Relaxed structures from a DFT study of SiH2I adsorbed on Si-terminated C54-TiSi2(111) precovered with 8.8 Si per nm²

They can include metastable forms and reference structures, such as a clean host or a free molecule. Learned potentials proposed many of the starting structures, and made any amorphous part.

A slab (H2ISi61Ti24), relaxed in rev-vdW-DF2 with the first 30 atoms held:
88
Lattice="11.8869 0 0 -3.2621 11.4608 0 0 0 25" pbc="T T F"
Si 0.07 2.651 6
Si 6.014 2.651 6
Si 2.945 6.471 6
Si 8.889 6.471 6
Si -0.123 10.292 6
Si 5.82 10.292 6
Si 3.042 1.896 6.934
Si 8.986 1.896 6.934
Si -0.026 5.716 6.934
Si 5.917 5.716 6.934
Si 2.849 9.536 6.934
Si 8.792 9.536 6.934
Ti 5.072 0.384 7.256
Ti 11.016 0.384 7.256
Ti 2.004 4.204 7.256
Ti 7.947 4.204 7.256
Ti -1.065 8.024 7.256
Ti 4.879 8.024 7.256
Ti -0.968 3.448 8.19
Ti 4.975 3.448 8.19
Ti 1.907 7.269 8.19
Ti 7.85 7.269 8.19
Ti -1.162 11.089 8.19
Ti 4.782 11.089 8.19
Si 1.062 1.936 8.512
Si 7.005 1.936 8.512
Si 3.937 5.757 8.512
Si 9.88 5.757 8.512
Si 0.868 9.577 8.512
Si 6.812 9.577 8.512
Si 4.016 1.182 9.426
Si 9.96 1.185 9.425
Si 0.949 5.001 9.433
Si 6.893 5.004 9.427
Si -2.122 8.827 9.428
Si 3.821 8.828 9.427
Si 2.919 3.439 9.705
Si 8.855 3.442 9.701
Si -0.162 7.265 9.689
Si 5.79 7.258 9.701
Si 2.721 11.082 9.703
Si 8.665 11.082 9.699
Si -0.039 2.647 10.683
Si 5.903 2.651 10.687
Si 2.849 6.476 10.709
Si 8.776 6.473 10.683
Si -0.234 10.297 10.682
Si 5.712 10.298 10.678
Ti 2.027 1.163 10.99
Ti 7.966 1.159 10.983
Ti -1.052 4.967 10.987
Ti 4.901 4.97 10.987
Ti 1.835 8.799 11.004
Ti 7.773 8.8 10.99
Ti 4.934 0.384 11.932
Ti 10.873 0.378 11.923
Ti 7.812 4.209 11.939
Ti -1.22 8.037 11.926
Ti 4.754 8.04 11.924
Ti 1.858 4.203 11.952
Si 0.797 6.574 12.1
Si 3.926 2.743 12.19
Si 9.867 2.726 12.162
Si 6.798 6.563 12.182
Si -2.215 10.393 12.177
Si 3.737 10.396 12.173
Si 0.959 1.881 13.201
Si 6.904 1.879 13.195
Si 9.795 5.74 13.2
Si 3.974 5.792 13.219
Si 0.749 9.539 13.188
Si 6.711 9.543 13.197
Si -0.241 4.206 13.531
Si 2.875 0.426 13.568
Si 8.82 0.43 13.561
Si 5.749 4.21 13.573
Si 2.7 8.114 13.557
Si 8.611 8.067 13.575
Si 1.792 5.773 14.162
Si 10.75 1.952 14.345
Si 7.691 5.779 14.347
Si -1.341 9.608 14.349
Si 4.819 1.952 14.365
Si 4.619 9.617 14.351
Si 1.724 5.708 16.493
H 0.432 6.248 17.005
I 1.889 3.322 17.11
H 2.875 6.442 17.097

A slab (H2ISi61Ti24), relaxed in rev-vdW-DF2 with the first 30 atoms held:
88
Lattice="11.8869 0 0 -3.2621 11.4608 0 0 0 25" pbc="T T F"
Si 0.07 2.651 6
Si 6.014 2.651 6
Si 2.945 6.471 6
Si 8.889 6.471 6
Si -0.123 10.292 6
Si 5.82 10.292 6
Si 3.042 1.896 6.934
Si 8.986 1.896 6.934
Si -0.026 5.716 6.934
Si 5.917 5.716 6.934
Si 2.849 9.536 6.934
Si 8.792 9.536 6.934
Ti 5.072 0.384 7.256
Ti 11.016 0.384 7.256
Ti 2.004 4.204 7.256
Ti 7.947 4.204 7.256
Ti -1.065 8.024 7.256
Ti 4.879 8.024 7.256
Ti -0.968 3.448 8.19
Ti 4.975 3.448 8.19
Ti 1.907 7.269 8.19
Ti 7.85 7.269 8.19
Ti -1.162 11.089 8.19
Ti 4.782 11.089 8.19
Si 1.062 1.936 8.512
Si 7.005 1.936 8.512
Si 3.937 5.757 8.512
Si 9.88 5.757 8.512
Si 0.868 9.577 8.512
Si 6.812 9.577 8.512
Si 4.017 1.181 9.433
Si 9.961 1.184 9.427
Si 0.946 5.006 9.427
Si 6.89 5.008 9.427
Si -2.121 8.825 9.425
Si 3.823 8.822 9.426
Si 2.906 3.445 9.689
Si 8.859 3.438 9.701
Si -0.154 7.262 9.699
Si 5.79 7.262 9.703
Si 2.725 11.08 9.705
Si 8.662 11.082 9.701
Si -0.042 2.652 10.683
Si 5.917 2.656 10.709
Si 2.835 6.476 10.682
Si 8.78 6.478 10.678
Si -0.233 10.287 10.682
Si 5.709 10.291 10.687
Ti 2.016 1.147 10.987
Ti 7.969 1.15 10.987
Ti -1.045 4.979 10.99
Ti 4.903 4.979 11.004
Ti 1.833 8.804 10.99
Ti 7.773 8.799 10.983
Ti 10.88 0.388 11.939
Ti 1.849 4.217 11.926
Ti 7.823 4.22 11.924
Ti -1.208 8.018 11.923
Ti 4.741 8.025 11.932
Ti 4.926 0.382 11.952
Si 3.865 2.754 12.1
Si 9.866 2.742 12.182
Si 0.853 6.572 12.177
Si 6.806 6.575 12.173
Si -2.213 10.367 12.162
Si 3.732 10.383 12.19
Si 0.977 1.92 13.2
Si 7.042 1.971 13.219
Si 3.818 5.718 13.188
Si 9.779 5.723 13.197
Si 0.764 9.521 13.201
Si 6.71 9.52 13.196
Si 2.828 0.386 13.531
Si 8.817 0.389 13.573
Si -0.207 4.246 13.575
Si 5.769 4.293 13.558
Si 2.681 8.066 13.568
Si 8.626 8.071 13.561
Si 4.859 1.952 14.161
Si 10.76 1.958 14.347
Si 1.728 5.788 14.349
Si -1.331 9.593 14.346
Si 7.688 5.797 14.351
Si 4.625 9.592 14.365
Si 4.794 1.886 16.491
H 3.504 2.429 17.006
H 5.946 2.621 17.091
I 1.696 10.962 17.113

A slab (H2ISi61Ti24), relaxed in rev-vdW-DF2 with the first 30 atoms held:
88
Lattice="11.8869 0 0 -3.2621 11.4608 0 0 0 25" pbc="T T F"
Si 0.07 2.651 6
Si 6.014 2.651 6
Si 2.945 6.471 6
Si 8.889 6.471 6
Si -0.123 10.292 6
Si 5.82 10.292 6
Si 3.042 1.896 6.934
Si 8.986 1.896 6.934
Si -0.026 5.716 6.934
Si 5.917 5.716 6.934
Si 2.849 9.536 6.934
Si 8.792 9.536 6.934
Ti 5.072 0.384 7.256
Ti 11.016 0.384 7.256
Ti 2.004 4.204 7.256
Ti 7.947 4.204 7.256
Ti -1.065 8.024 7.256
Ti 4.879 8.024 7.256
Ti -0.968 3.448 8.19
Ti 4.975 3.448 8.19
Ti 1.907 7.269 8.19
Ti 7.85 7.269 8.19
Ti -1.162 11.089 8.19
Ti 4.782 11.089 8.19
Si 1.062 1.936 8.512
Si 7.005 1.936 8.512
Si 3.937 5.757 8.512
Si 9.88 5.757 8.512
Si 0.868 9.577 8.512
Si 6.812 9.577 8.512
Si 4.018 1.181 9.426
Si 9.959 1.183 9.425
Si 0.95 5.001 9.432
Si 6.893 5.005 9.427
Si -2.123 8.827 9.428
Si 3.82 8.828 9.428
Si 2.918 3.438 9.702
Si 8.855 3.441 9.699
Si -0.161 7.266 9.691
Si 5.79 7.258 9.701
Si 2.721 11.082 9.705
Si 8.664 11.082 9.698
Si -0.04 2.647 10.68
Si 5.904 2.651 10.687
Si 2.845 6.474 10.711
Si 8.776 6.474 10.685
Si -0.231 10.298 10.681
Si 5.711 10.297 10.679
Ti 2.026 1.164 10.986
Ti 7.967 1.159 10.987
Ti -1.054 4.967 10.981
Ti 4.9 4.97 10.986
Ti 1.835 8.798 11.008
Ti 7.774 8.801 10.993
Ti 4.933 0.384 11.937
Ti 10.873 0.378 11.924
Ti 1.859 4.201 11.948
Ti 7.813 4.21 11.937
Ti -1.219 8.038 11.925
Ti 4.752 8.039 11.925
Si 0.794 6.57 12.111
Si 3.927 2.742 12.185
Si 9.867 2.728 12.162
Si 6.797 6.563 12.185
Si -2.212 10.394 12.171
Si 3.737 10.395 12.176
Si 0.959 1.882 13.195
Si 6.907 1.881 13.2
Si 9.8 5.745 13.2
Si 3.987 5.799 13.225
Si 0.748 9.53 13.195
Si 6.709 9.54 13.198
Si -0.245 4.202 13.512
Si 2.868 0.421 13.563
Si 8.821 0.429 13.563
Si 5.754 4.209 13.566
Si 2.701 8.108 13.562
Si 8.616 8.068 13.58
Si 1.803 5.763 14.163
Si 10.754 1.955 14.346
Si 7.697 5.777 14.349
Si -1.346 9.609 14.344
Si 4.817 1.952 14.36
Si 4.619 9.616 14.354
Si 1.554 5.725 16.486
H 1.494 4.321 16.988
I -0.589 6.83 17.022
H 2.647 6.482 17.164

A slab (H2ISi61Ti24), relaxed in rev-vdW-DF2 with the first 30 atoms held:
88
Lattice="11.8869 0 0 -3.2621 11.4608 0 0 0 25" pbc="T T F"
Si 0.07 2.651 6
Si 6.014 2.651 6
Si 2.945 6.471 6
Si 8.889 6.471 6
Si -0.123 10.292 6
Si 5.82 10.292 6
Si 3.042 1.896 6.934
Si 8.986 1.896 6.934
Si -0.026 5.716 6.934
Si 5.917 5.716 6.934
Si 2.849 9.536 6.934
Si 8.792 9.536 6.934
Ti 5.072 0.384 7.256
Ti 11.016 0.384 7.256
Ti 2.004 4.204 7.256
Ti 7.947 4.204 7.256
Ti -1.065 8.024 7.256
Ti 4.879 8.024 7.256
Ti -0.968 3.448 8.19
Ti 4.975 3.448 8.19
Ti 1.907 7.269 8.19
Ti 7.85 7.269 8.19
Ti -1.162 11.089 8.19
Ti 4.782 11.089 8.19
Si 1.062 1.936 8.512
Si 7.005 1.936 8.512
Si 3.937 5.757 8.512
Si 9.88 5.757 8.512
Si 0.868 9.577 8.512
Si 6.812 9.577 8.512
Si 4.015 1.188 9.427
Si 9.958 1.186 9.428
Si 0.948 5.002 9.426
Si 6.891 5.005 9.425
Si -2.12 8.821 9.434
Si 3.825 8.824 9.427
Si 2.915 3.442 9.703
Si 8.858 3.442 9.699
Si -0.15 7.259 9.705
Si 5.787 7.262 9.701
Si 2.722 11.078 9.701
Si 8.656 11.085 9.689
Si -0.04 2.656 10.682
Si 5.905 2.657 10.678
Si 2.834 6.471 10.686
Si 8.779 6.467 10.682
Si -0.22 10.296 10.709
Si 5.708 10.293 10.683
Ti 2.029 1.159 11.004
Ti 7.967 1.159 10.99
Ti -1.042 4.984 10.99
Ti 4.898 4.979 10.983
Ti 1.832 8.79 10.986
Ti 7.766 8.787 10.988
Ti 4.948 0.399 11.924
Ti 10.861 0.397 11.926
Ti 1.866 4.205 11.932
Ti 7.804 4.198 11.923
Ti 4.743 8.029 11.939
Ti -1.211 8.023 11.952
Si -2.272 10.395 12.1
Si 3.931 2.755 12.173
Si 9.865 2.752 12.177
Si 6.798 6.546 12.162
Si 0.857 6.563 12.191
Si 3.729 10.383 12.182
Si 0.943 1.898 13.188
Si 6.904 1.902 13.197
Si 3.836 5.7 13.195
Si 9.777 5.701 13.201
Si 0.905 9.612 13.218
Si 6.726 9.56 13.2
Si 8.578 8.027 13.532
Si 8.805 0.426 13.575
Si 2.894 0.472 13.557
Si -0.194 4.246 13.568
Si 5.751 4.25 13.561
Si 2.68 8.03 13.573
Si -1.278 9.592 14.161
Si 10.74 1.968 14.349
Si 7.681 5.772 14.345
Si 4.623 9.599 14.347
Si 4.813 1.976 14.351
Si 1.751 5.772 14.365
Si -1.333 9.528 16.492
H -2.622 10.069 17.015
I -1.159 7.143 17.11
H -0.177 10.262 17.087
